First-principles data

[MACE-MPA-0 (machine-learned potential)] InAu2Sb in Pm, -1.5% uniaxial strain along [010]: min. optical phonon freq. at Γ (imag. as negative) = 31.88 cm-1
[r2SCAN-L] monoclinic TiNb3Al4 in No. 6: enthalpy of formation = -0.33 eV per atom
[DFT (PBEsol)] orthorhombic K2Li4BiSb in No. 25, uniaxial ε_[001] = -2.25%, ε⊥ = 0: computed electronic band gap = 0.67 eV
[DFT (r2SCAN)] tetragonal ordered Cd0.75Zn0.25Se in No. 115: electron effective mass m* = 0.10 mₑ
[PET-OMAD-S (machine-learned potential)] MgZnSe2 in P-4m2, 1 + 1 superlattice: average volume per atom = 24.2 Å^3/atom
[AM05] In4BAs4Sb in R3m: mean density of states in a window of roughly ±0.2 eV centred on EF = 0.035 states/eV per atom
[DFT (LDA)] orthorhombic Cu2In in No. 63, under biaxial strain of +1.5% in the (001) plane, other dimensions fixed: mean density of states in a window of roughly ±0.2 eV centred on EF = 0.266 states/eV per atom, ΔE vs. the undeformed cell = 4.237 meV per atom, avg. in-plane stress (+ = tension) = 3.043 GPa
[DFT (r2SCAN)] tetragonal ordered In0.5Al0.5P in No. 122, under biaxial strain of -3% in the (001) plane: ΔE vs. the undeformed cell = 15.66 meV per atom, avg. in-plane stress (+ = tension) = -3.765 GPa
[rVV10] hexagonal HfSeTe in No. 186: min. optical phonon freq. at Γ (imag. as negative) = 14.55 cm-1
[DFT (PBEsol)] tetragonal BiSeO in No. 139: stiffness matrix element C33 = 115.0 GPa, stiffness matrix element C44 = 4.92 GPa, polycrystalline Poisson's ratio ν (Hill average) = 0.385
[PET-OMAD-S (machine-learned potential)] ZrIrSb in F-43m: average volume per atom = 20.8 Å^3/atom
[DFT (r2SCAN)] monoclinic Ra2AsPH2 in No. 6: energy of mixing ΔE_mix (reference states: RaAsH and RaPH, both in space group R3m) = 2.360 meV per atom